First-principles data

amorphous Ga-Zn oxide (Ga:Zn = 2:1), O atom (bonded to 2 Ga and 1 Zn; 2.95 Å from the defect) at an O vacancy (charge 0; the missing O was bonded to 3 Ga; nearest metals Ga at 1.4 Å, Ga at 2.2 Å, Ga at 2.8 Å, Zn at 3.3 Å and Ga at 3.3 Å) by HSE06 on r²SCAN geometries (remark: such values missed their lab check; a learned potential made the glass) => ¹⁷O quadrupolar coupling constant C_Q 4.97 MHz
amorphous indium gallium zinc oxide with an atomic ratio of In:Ga:Zn = 2:3:1, O atom (bonded to 1 In and 2 Ga; 3.87 Å from the defect) at interstitial H (charge -1; as H on metal; nearest metals In at 1.9 Å, In at 1.9 Å, In at 2.8 Å, Ga at 3.0 Å and Ga at 3.1 Å) by HSE06 on r²SCAN geometries (remark: such values missed their lab check; a learned potential made the glass; usually not the lowest form at this charge; includes a lasting rearrangement of the glass; the sign means little, as η is near 1) => ¹⁷O quadrupolar coupling constant C_Q 3.11 MHz
amorphous gallium-zinc oxide (1:1 Ga:Zn), O atom (bonded to 1 Ga and 3 Zn at 1.84 to 2.32 Å), defect-free, quenched sample 4 by LAK on r²SCAN geometries (remark: such values missed their lab check; a learned potential made the glass) => ¹⁷O quadrupolar coupling constant C_Q 3.45 MHz
amorphous indium gallium zinc oxide with an atomic ratio of In:Ga:Zn = 1:4:1, O atom (bonded to 1 In and 2 Ga; 3.68 Å from the defect) at interstitial H (charge -1; as H on metal; nearest metals Ga at 1.6 Å, Zn at 1.8 Å, Ga at 2.8 Å, Ga at 2.9 Å and Ga at 3.0 Å) by HSE06 on r²SCAN geometries (remark: such values missed their lab check; a learned potential made the glass; usually not the lowest form at this charge) => ¹⁷O quadrupolar coupling constant C_Q 5.91 MHz
Ga₂O₃ (amorphous), O atom (bonded to 3 Ga; 2.58 Å from the defect) at an O vacancy (charge +2; the missing O was bonded to 3 Ga; nearest metals Ga at 2.2 Å, Ga at 2.5 Å, Ga at 2.5 Å, Ga at 3.0 Å and Ga at 3.6 Å) by DFT (r2SCAN) (remark: such values missed their lab check; a learned potential made the glass) => ¹⁷O quadrupolar coupling constant C_Q 5.86 MHz, electric field gradient asymmetry parameter 0.08
amorphous indium-gallium oxide (1:2 In:Ga), O atom (bonded to 1 In and 2 Ga; 3.60 Å from the defect) at an O vacancy (charge 0; the missing O was bonded to 2 In and 2 Ga; nearest metals In at 1.8 Å, Ga at 2.1 Å, Ga at 2.1 Å, In at 2.6 Å and Ga at 3.3 Å) by HSE06 on r²SCAN geometries (remark: such values missed their lab check; a learned potential made the glass) => ¹⁷O quadrupolar coupling constant C_Q 5.22 MHz
amorphous In-Ga-Zn oxide (In:Ga:Zn = 2:1:2), O atom (bonded to 1 In, 1 Ga and 2 Zn; 3.80 Å from the defect) at interstitial H (charge +1; as a hydroxyl; nearest metals Zn at 2.5 Å, Zn at 2.5 Å, Ga at 2.5 Å, In at 2.7 Å and In at 3.2 Å) by HSE06 on r²SCAN geometries (remark: such values missed their lab check; a learned potential made the glass) => ¹⁷O quadrupolar coupling constant C_Q -2.94 MHz
amorphous In-Ga-Zn oxide (In:Ga:Zn = 2:1:3), O atom (bonded to 3 In and 1 Zn at 2.09 to 2.32 Å), defect-free, quenched sample 6 by LAK on r²SCAN geometries (remark: such values missed their lab check; a learned potential made the glass) => ¹⁷O quadrupolar coupling constant C_Q -2.54 MHz
amorphous indium-gallium oxide (2:1 In:Ga), O atom (bonded to 3 In; 2.44 Å from the defect) at interstitial H (charge -1; as a hydroxyl; nearest metals In at 2.6 Å, In at 2.6 Å, In at 2.8 Å, In at 2.9 Å and In at 3.3 Å) by LAK on r²SCAN geometries (remark: such values missed their lab check; a learned potential made the glass; metals trap two of the electrons, and in HSE06 such forms are almost never as stable as charge +1) => ¹⁷O quadrupolar coupling constant C_Q 3.76 MHz
amorphous gallium-zinc oxide (1:2 Ga:Zn), O atom (bonded to 1 Ga and 3 Zn; 3.24 Å from the defect) at an O vacancy holding one H (charge +1; as H on metal; the missing O was bonded to 1 Ga and 3 Zn; nearest metals Ga at 1.8 Å, Zn at 2.3 Å, Zn at 2.4 Å, Zn at 2.5 Å and Zn at 3.6 Å) by HSE06 on r²SCAN geometries (remark: such values missed their lab check; a learned potential made the glass) => ¹⁷O quadrupolar coupling constant C_Q 2.77 MHz
amorphous In-Ga oxide (In:Ga = 3:1), O atom (bonded to 3 In and 1 Ga; 3.46 Å from the defect) at interstitial H (charge -1; as a hydroxyl; nearest metals In at 2.5 Å, In at 2.6 Å, In at 2.8 Å, In at 3.0 Å and In at 3.3 Å) by HSE06 on r²SCAN geometries (remark: such values missed their lab check; a learned potential made the glass; it may ionize in a larger cell; metals trap two of the electrons, and in HSE06 such forms are almost never as stable as charge +1) => ¹⁷O quadrupolar coupling constant C_Q 1.86 MHz
amorphous indium gallium zinc oxide with an atomic ratio of In:Ga:Zn = 5:1:6, O atom (bonded to 1 In and 3 Zn at 1.96 to 2.14 Å), defect-free, quenched sample 7 by r²SCAN with semicore states (remark: such values missed their lab check; a learned potential made the glass) => ¹⁷O quadrupolar coupling constant C_Q 2.65 MHz
amorphous indium-gallium oxide (1:5 In:Ga), O atom (bonded to 3 Ga; 2.58 Å from the defect) at an O vacancy holding one H (charge -1; as H on metal; the missing O was bonded to 1 In and 2 Ga; nearest metals Ga at 1.3 Å, Ga at 1.8 Å, In at 2.4 Å, Ga at 3.1 Å and Ga at 3.6 Å) by HSE06 on r²SCAN geometries (remark: such values missed their lab check; a learned potential made the glass; the structure isn't a minimum in HSE06; it may ionize in a larger cell; metals trap two of the electrons, and in HSE06 such forms are almost never as stable as charge +1) => ¹⁷O quadrupolar coupling constant C_Q 4.75 MHz
amorphous In-Ga-Zn oxide (In:Ga:Zn = 3:2:1), O atom (bonded to 4 In; 3.38 Å from the defect) at an O vacancy with one H 2.4 Å away (charge -1; as H on metal; the missing O was bonded to 1 In, 1 Ga and 2 Zn; the metals nearest to the vacant site are In at 1.7 Å, In at 1.9 Å, Ga at 2.5 Å, In at 2.5 Å and In at 3.4 Å) by HSE06 on r²SCAN geometries (remark: such values missed their lab check; a learned potential made the glass; it may ionize in a larger cell; metals trap two of the electrons, and in HSE06 such forms are almost never as stable as charge +1) => ¹⁷O quadrupolar coupling constant C_Q -1.44 MHz
InGaZnO₄ (amorphous), O atom (bonded to 2 In and 1 Zn; to 3 In and 1 Zn without the defect; 3.85 Å from the defect) at an O vacancy with one H 4.0 Å away (charge -1; as H on metal; the missing O was bonded to 1 In, 1 Ga and 1 Zn; the metals nearest to the vacant site are Ga at 1.4 Å, In at 1.7 Å, Zn at 2.2 Å, Zn at 3.3 Å and In at 3.5 Å) by DFT (r2SCAN) (remark: such values missed their lab check; a learned potential made the glass; metals trap two of the electrons, and in HSE06 such forms are almost never as stable as charge +1) => ¹⁷O quadrupolar coupling constant C_Q 4.14 MHz, electric field gradient asymmetry parameter 0.28
amorphous indium-zinc oxide (2:1 In:Zn), O atom (bonded to 2 In and 2 Zn at 1.95 to 2.24 Å), defect-free, quenched sample 5 by LAK on r²SCAN geometries (remark: such values missed their lab check; a learned potential made the glass) => ¹⁷O quadrupolar coupling constant C_Q 2.54 MHz
amorphous indium-zinc oxide (1:5 In:Zn), O atom (bonded to 5 Zn; to 4 Zn without the defect; 3.28 Å from the defect) at interstitial H (charge -1; as a hydroxyl; nearest metals Zn at 2.4 Å, Zn at 2.4 Å, Zn at 2.7 Å, Zn at 2.7 Å and Zn at 3.0 Å) by LAK on r²SCAN geometries (remark: such values missed their lab check; a learned potential made the glass; it may ionize in a larger cell; metals trap two of the electrons, and in HSE06 such forms are almost never as stable as charge +1; includes a lasting rearrangement of the glass) => ¹⁷O quadrupolar coupling constant C_Q -1.96 MHz
amorphous In-Ga-Zn oxide (In:Ga:Zn = 3:1:1), O atom (bonded to 1 In, 1 Ga and 2 Zn; 2.75 Å from the defect) at an O vacancy with one H 2.7 Å away (charge -1; as H on metal; the missing O was bonded to 2 In and 1 Ga; the metals nearest to the vacant site are In at 1.5 Å, Ga at 1.7 Å, In at 2.9 Å, Zn at 3.2 Å and In at 3.3 Å) by DFT (r2SCAN) (remark: such values missed their lab check; a learned potential made the glass; metals trap two of the electrons, and in HSE06 such forms are almost never as stable as charge +1; includes a lasting rearrangement of the glass) => ¹⁷O quadrupolar coupling constant C_Q 3.14 MHz, electric field gradient asymmetry parameter 0.69
amorphous indium-zinc oxide (1:1 In:Zn), O atom (bonded to 4 In; 3.28 Å from the defect) at interstitial H (charge -1; as H on metal; nearest metals In at 1.8 Å, Zn at 2.6 Å, In at 3.1 Å, Zn at 3.1 Å and Zn at 3.1 Å) by LAK on r²SCAN geometries (remark: such values missed their lab check; a learned potential made the glass; usually not the lowest form at this charge) => ¹⁷O quadrupolar coupling constant C_Q 2.62 MHz
amorphous indium gallium zinc oxide with an atomic ratio of In:Ga:Zn = 1:2:1, O atom (bonded to 1 In, 1 Ga and 1 Zn at 1.81 to 2.06 Å), defect-free, quenched sample 6 by r²SCAN with semicore states (remark: such values missed their lab check; a learned potential made the glass; the sign means little, as η is near 1) => ¹⁷O quadrupolar coupling constant C_Q -4.91 MHz
amorphous In-Ga oxide (In:Ga = 1:1), O atom (bonded to 3 In and 1 Ga; to 2 In and 1 Ga without the defect; 2.92 Å from the defect) at an O vacancy with one H 3.7 Å away (charge -1; as H on metal; the missing O was bonded to 1 In and 2 Ga; the metals nearest to the vacant site are In at 1.5 Å, In at 2.0 Å, In at 2.4 Å, In at 3.3 Å and Ga at 3.3 Å) by HSE06 on r²SCAN geometries (remark: such values missed their lab check; a learned potential made the glass; it may ionize in a larger cell; metals trap two of the electrons, and in HSE06 such forms are almost never as stable as charge +1) => ¹⁷O quadrupolar coupling constant C_Q 1.39 MHz
amorphous gallium-zinc oxide (5:1 Ga:Zn), O atom (bonded to 2 Ga and 1 Zn; 3.80 Å from the defect) at interstitial H (charge +1; as a hydroxyl; nearest metals Ga at 2.4 Å, Zn at 2.5 Å, Ga at 3.0 Å, Ga at 3.1 Å and Ga at 3.2 Å) by LAK on r²SCAN geometries (remark: such values missed their lab check; a learned potential made the glass) => ¹⁷O quadrupolar coupling constant C_Q 5.29 MHz
amorphous indium gallium zinc oxide with an atomic ratio of In:Ga:Zn = 1:3:6, O atom (bonded to 1 In, 1 Ga and 2 Zn; 3.51 Å from the defect) at interstitial H (charge +1; as a hydroxyl; nearest metals Zn at 2.3 Å, Zn at 2.4 Å, Zn at 2.8 Å, Zn at 2.9 Å and In at 2.9 Å) by DFT (r2SCAN) (remark: such values missed their lab check; a learned potential made the glass) => ¹⁷O quadrupolar coupling constant C_Q 1.87 MHz, electric field gradient asymmetry parameter 0.52
In₂O₃ (amorphous), O atom (bonded to 3 In; 1.63 Å from the defect) at an O vacancy (charge +2; the missing O was bonded to 3 In; nearest metals In at 2.2 Å, In at 2.3 Å, In at 2.4 Å, In at 3.1 Å and In at 3.2 Å) by DFT (r2SCAN) (remark: such values missed their lab check; a learned potential made the glass) => ¹⁷O quadrupolar coupling constant C_Q 3.93 MHz, electric field gradient asymmetry parameter 0.75
amorphous indium-zinc oxide (5:1 In:Zn), O atom (bonded to 4 In at 2.10 to 2.28 Å), defect-free, quenched sample 6 by LAK on r²SCAN geometries (remark: such values missed their lab check; a learned potential made the glass) => ¹⁷O quadrupolar coupling constant C_Q 3.65 MHz
amorphous indium-zinc oxide (1:2 In:Zn), O atom (neighbours Zn at 1.92 Å (which has 3 O), Zn at 1.93 Å (4 O), Zn at 1.97 Å (4 O), Zn at 2.13 Å (5 O); 3.31 Å from the defect) at an O vacancy (charge +2; the missing O was bonded to 1 In and 3 Zn; nearest metals Zn at 2.3 Å, In at 2.4 Å, Zn at 2.8 Å, Zn at 2.9 Å and Zn at 3.0 Å) by LAK on r²SCAN geometries (remark: such values missed their lab check; a learned potential made the glass) => ¹⁷O quadrupolar coupling constant C_Q 2.54 MHz, electric field gradient asymmetry parameter 0.56